{"compound": "the aqueous cleavage of the Si-H bond of Si(SiH3)3-H (a cluster model of silicon) by HF2⁻", "system": "4 further explicit waters, etchant at 1 mol/L, associative path", "method": "PBE0-D3(BJ)/SMD//B3LYP-D4", "remark": "this method missed its lab check", "Gibbs energy barrier at 25 °C (largest rise from the reactants or any minimum reached first) [kJ/mol]": 88.7, "log10 of the Eyring rate per bond in s⁻¹ (25 °C, 1 mol/L of etchant)": -2.8}
{"compound": "wurtzite aluminum nitride", "space_group": "P63mc", "system": "Li atom occupying an Al lattice site paired with an Y atom occupying an Al lattice site, charge -2, atom: N with 2 Al at 1.78 Å, 1 Li at 2.03 Å and 1 Y at 2.08 Å, 2.0 Å from the defect", "method": "r2SCAN meta-GGA", "Bader charge of N (ground state) [e]": -2.19, "change in the Bader charge of N (from the perfect crystal) [e]": 0.21}
{"compound": "CH3 adsorbed on Al-terminated θ-CuAl2(001) precovered with 1.1 iPr-amd per nm²", "system": "1.83 nm² cell, iPr-amd: N,N'-diisopropylacetamidinate", "method": "rev-vdW-DF2", "remark": "this method missed its lab check on clean surfaces; the clean surface's cell may differ in width", "change in adsorption energy from the clean surface (positive if weaker) [eV]": -0.06}
{"compound": "Si0.5Ge0.5(100)-2×1 passivated with one chlorine atom per dimer atom", "system": "one impact of a neutral 35 eV Ar atom, polar angle 0°, aim 0.1 Å from highest Si, trajectory clearing Cl at 1.9 Å above the top by 0.64 Å and Si at the top by 0.10 Å, T_slab = 0 K, depth origin at the host's highest atom, positive downward", "method": "r²SCAN molecular dynamics", "remark": "one trajectory, not a mean", "kinetic energy of the slab (at 1 fs) [eV]": 0.00, "kinetic energy of the slab (at 6 fs) [eV]": 0.00, "kinetic energy of the slab (at 11 fs) [eV]": 0.01, "kinetic energy of the slab (at 16.2 fs) [eV]": 0.40, "kinetic energy of the slab (at 22.6 fs) [eV]": 7.69, "kinetic energy of the slab (at 24.4 fs) [eV]": 11.67}
{"compound": "4H-silicon carbide", "system": "vanadium atom occupying a Si lattice site paired with a vacant C site, on the hexagonal C and hexagonal Si sites, magnetic moment 0 μB in the -1 charge state and 1 μB in the -2 state, metastable configuration at charge -2", "method": "r2SCAN meta-GGA", "remark": "this method missed its lab check", "transition level above valence band (-1/-2) [eV]": 2.49, "transition level below conduction band (-1/-2) [eV]": 0.12}
{"compound": "amorphous SiO2 with 2.1 OSiMe3 and 2.1 OH per nm²", "system": "etch step (*O)3Si(OH) + HF(g) + HF(g) → (*O)2SiF(OH) + *OH + HF(g) (HF breaking the Si-O back bond, with a second HF as the proton's relay), at the Si that starts bonded to O at 1.60, O at 1.61, O at 1.62 and O at 1.65 Å, whose 1.60 Å bond breaks, 1.45 nm² cell", "method": "RPBE//r²SCAN+rVV10", "remark": "not checked against measurements; a better way to the gas may need less; one patch of a glass that a learned potential made; one site of one small amorphous model", "desorption energy of the gaseous product [eV]": 0.13}
{"compound": "(111)-oriented germanium in which every top surface atom carries one H atom", "system": "etch step (*Ge)2Ge(OH)2 + H2O(g) + NH3(g) → (*Ge)Ge(OH)3 + *GeH + NH3(g) (H2O breaking the Ge-Ge back bond, with NH3 as the proton's relay; once the site has reacted with 1 H2O), 1.25 nm² surface cell", "method": "rev-vdW-DF2//r²SCAN+rVV10", "remark": "r2SCAN+rVV10 missed its lab check on barriers; a higher saddle may lie on the way; the saddle covers only a later part of the step; the saddle covers only part of the step", "reverse barrier (from the adsorbed products) [eV]": 0.81}
{"compound": "cubic zinc selenide", "system": "Li atom occupying a Zn lattice site paired with a vacant Se site, charge -1, atom: Zn with 3 Se at 2.52 to 2.60 Å and 2 Zn at 2.97 to 2.98 Å, 1.9 Å from the defect", "method": "r²SCAN ΔSCF", "remark": "such values missed their lab check, which had only other elements", "core-level Zn 2p binding-energy shift (relative to the perfect crystal) [eV]": -0.23, "initial-state part of the Zn 2p shift (relative to the perfect crystal) [eV]": -0.10, "final-state (screening) part of the Zn 2p shift (relative to the perfect crystal) [eV]": -0.13}
{"compound": "fluorinated monoclinic HfO2(-111), with 18.3 F per nm²", "system": "Hf atom (bonded to 4 I, and to 2 F of the surface) of intact adsorbed HfI4, coverage 0.76 per nm²", "method": "HSE06 ΔSCF on r²SCAN+rVV10 geometries", "remark": "not checked against measurements; the surface is metastable, as it has a lower form; at best metastable, as a reacted form is lower; a bond of the surface opens; less sure for a transition metal in a compound", "core-level Hf 4f7/2 binding-energy shift (relative to Hf bonded to 4 I in gaseous HfI4) [eV]": -0.24}
{"compound": "hydroxylated hexagonal La2O3(0001) surface with 10.0 OH/nm²", "system": "band of the O-H stretch of OH bonded to three La (3 modes per cell) at the reacting site before the step O-H* + HfCl4 → O-HfCl3* + HCl, cell area 1.2 nm²", "method": "DFT (PBEsol)", "remark": "not checked against measurements; one of several forms of this termination", "infrared intensity (per cell, field normal to the surface) [km/mol]": 25}
{"compound": "protonolysis reaction BBrF2(g) + HF(g) → BF3(g) + HBr(g)", "method": "transition-state theory with Eckart tunneling on ωB97M-V//ωB97X-D3(BJ)", "remark": "this method missed its lab check on rates", "log10 of the rate constant in cm³ molecule⁻¹ s⁻¹ (100 °C, high-pressure limit)": -18.5, "log10 of the rate constant in cm³ molecule⁻¹ s⁻¹ (200 °C, high-pressure limit)": -17.4, "log10 of the rate constant in cm³ molecule⁻¹ s⁻¹ (300 °C, high-pressure limit)": -16.6, "log10 of the rate constant in cm³ molecule⁻¹ s⁻¹ (400 °C, high-pressure limit)": -16.0}
{"compound": "cleavage of the Si–H bond in SiH(SiH3)2-H (Si cluster model) by aqueous HF2⁻", "system": "microsolvated with 1 extra H2O, 1 mol·L⁻¹ etchant, associative (via adduct)", "method": "ωB97M-V/C-PCM//B3LYP-D4", "remark": "this method missed its lab check; no saddle was found, so a constrained structure stands in for it; with so few waters the separated reactants lie too high, so the etchant seems too reactive", "Gibbs energy of the second transition state relative to the separated reactants (Si-H breaks and H transfer, 25 °C) [kJ/mol]": 83.9}
{"compound": "anatase titanium dioxide", "system": "Al atom occupying a Ti lattice site, total magnetic moment 1 μB for q = 0 and 0 μB for q = -1", "method": "HISS", "remark": "the same atoms are lower as another defect; such values missed their lab check", "vertical emission energy if radiative (electron capture at charge 0) [eV]": 1.34}
{"compound": "reaction Ni(EtCp)2* → Ni(cyclo[C(CHCH3)CHCHCHCH])(EtCp)* + H* on Ni/Si-terminated NiSi(111) precovered with 2.6 Si per nm²", "system": "surface cell area 1.54 nm²", "method": "r²SCAN+rVV10//rev-vdW-DF2", "remark": "the same calculation in rev-vdW-DF2 missed its lab check on clean surfaces' barriers; the clean surface was searched harder than the layer", "energy of the transition state less that on the clean surface, both relative to the gas [eV]": 0.42}
{"compound": "Cl-doped 2H-WSe2 (P63/mmc, 6.25% of Se sites substituted, 2.0×10²¹ cm⁻³)", "system": "layered bulk, neutral dopants in a periodic supercell, undoped r2SCAN+rVV10 lattice parameters, without SOC", "method": "LAK on r²SCAN+rVV10 geometries", "remark": "not checked against measurements", "Fermi level above the conduction band edge (undoped host with as many electrons in rigid bands) [eV]": 0.296, "density of states at the Fermi level (undoped host with as many electrons in rigid bands) [per eV per cm³]": 1.5e+22}
{"compound": "splitting of CHCCHCHC* into co-products CHCHC* and CHC* on the (100) face of iridium", "method": "harmonic transition-state theory on r²SCAN+rVV10//rev-vdW-DF2", "remark": "the same calculation in rev-vdW-DF2 missed its lab check on barriers", "log10 of the forward rate constant in s⁻¹ (200 °C)": -4.8, "log10 of the forward rate constant in s⁻¹ (300 °C)": -1.6, "log10 of the forward rate constant in s⁻¹ (400 °C)": 0.7, "log10 of the backward rate constant in s⁻¹ (300 °C, per site at unit coverages)": -0.1}
{"compound": "orthorhombic PdSi (palladium monosilicide)", "space_group": "Pnma", "system": "freestanding (100) thin film (t = 0.84 nm), 12 atomic planes, Si termination top and bottom, bulk-truncated d12(Si–Pd) = 0.97 Å, 300 K, I ∥ [010]", "method": "PBEsol on rescaled r²SCAN geometries", "remark": "not checked against measurements", "ballistic conductance per width [G₀/nm]": 5.01, "ballistic conductance per cross-sectional area [×10¹⁵ S/m²]": 0.466, "ratio to the bulk's ballistic conductance per area": 0.934, "ratio to the bulk's conductivity (at the same constant relaxation time)": 0.746}
{"compound": "monoclinic zirconia", "space_group": "P21/c", "system": "Sc atom occupying a Zr lattice site paired with a Ta atom occupying a Zr lattice site, charge -1, spin 1/2, about C1 symmetry, nucleus: O with 1 Ta at 2.17 Å and 3 Zr at 2.17 to 2.28 Å, 2.17 Å from the atom with the most spin", "method": "HSE06 hybrid DFT", "principal ¹⁷O hyperfine value (smallest in size) [MHz]": 4.54, "principal ¹⁷O hyperfine value (middle in size) [MHz]": -4.94, "principal ¹⁷O hyperfine value (largest in size) [MHz]": 5.45, "core-polarization part of the isotropic ¹⁷O hyperfine coupling [MHz]": 1.23}
{"compound": "hcp cobalt", "system": "Co-vacancy-assisted migration of Co-site In, path: the lowest for long-range travel", "method": "RPBE", "remark": "a rival form or path lies close; this method missed its lab check", "lowest principal value of the saddle's elastic dipole less the ground state's orientation average (positive if it expands the crystal) [eV]": -2.1, "middle principal value of the saddle's elastic dipole less the ground state's orientation average (positive if it expands the crystal) [eV]": 3.5, "highest principal value of the saddle's elastic dipole less the ground state's orientation average (positive if it expands the crystal) [eV]": 6.2}
{"compound": "Si-O bond-breaking step in wet etching of low-k SiCOH (modeled by the Si(CH3)(OH)2-OSiH3 cluster) by aqueous OH⁻", "system": "no added explicit water, 1 mol L⁻¹ etchant, associative reaction path", "method": "ωB97M-V/SMD//B3LYP-D4", "remark": "this method missed its lab check; with so few waters the separated reactants lie too high, so the etchant seems too reactive", "electronic energy of the reactant complex relative to the separated reactants [kJ/mol]": -80.5, "electronic energy of the first transition state relative to the separated reactants (Si-O forms) [kJ/mol]": -29.3, "electronic energy of the intermediate relative to the separated reactants (adduct) [kJ/mol]": -67.1, "electronic energy of the second transition state relative to the separated reactants (Si-O breaks) [kJ/mol]": -54.5, "electronic energy of the product complex relative to the separated reactants [kJ/mol]": -81.6}
{"compound": "polar orthorhombic (Pca21) ZrO2 with Er on 6.25% of the cation sites and compensating vacancies on 1.56% of the O sites", "system": "(111) film at -2% biaxial strain, one quasi-random Zr30Er2O63 cell, uniform polarization reversal with the polar and spacer layers swapping roles", "method": "r²SCAN+rVV10", "remark": "4f levels left out", "volume per cation site (at the transition state) [Å³]": 33.66, "computed band gap (at the transition state) [eV]": 3.98}
{"compound": "monoclinic gallium oxide", "system": "Al atom occupying a Ga lattice site paired with a Mg atom occupying a Ga lattice site, charge +1, spin 1, on the Ga site with 6 O at a mean 2.00 Å and the Ga site with 6 O at a mean 2.00 Å, about C1 symmetry, nucleus: O with 2 Ga at 1.92 to 2.11 Å and 1 Mg at 2.14 Å, with the most spin", "method": "HSE06 hybrid DFT", "principal ¹⁷O hyperfine value (smallest in size) [MHz]": 38.1, "principal ¹⁷O hyperfine value (middle in size) [MHz]": 39.1, "principal ¹⁷O hyperfine value (largest in size) [MHz]": -156, "core-polarization part of the isotropic ¹⁷O hyperfine coupling [MHz]": 55.3}
{"compound": "gaseous Ge(NH2)(dmamp)", "system": "name: amido(1-dimethylamino-2-methyl-2-propoxo)germanium", "method": "binary-encounter-Bethe (BEB) theory on G0W0 levels//ωB97X-D3(BJ)", "remark": "not checked against measurements", "electron-impact ionization rate coefficient (Maxwellian electrons, kT = 2 eV) [m³/s]": 1.1e-15, "electron-impact ionization rate coefficient (Maxwellian electrons, kT = 3 eV) [m³/s]": 7.1e-15, "electron-impact ionization rate coefficient (Maxwellian electrons, kT = 5 eV) [m³/s]": 4.1e-14, "electron-impact ionization rate coefficient (Maxwellian electrons, kT = 10 eV) [m³/s]": 2e-13}
{"compound": "beta-silicon nitride", "space_group": "P63/m", "system": "Tc atom occupying a Si lattice site, total magnetic moment 3 μB for q = -4 and 2 μB for q = -5", "method": "HISS", "remark": "one charge is never the lowest (negative U); an unsure charge correction; such barriers missed their lab check, and real ones can be far lower", "classical capture barrier from the configuration-coordinate curves (electron capture at charge -4) [eV]": 0.26, "Marcus capture barrier (electron capture at charge -4) [eV]": 0.25}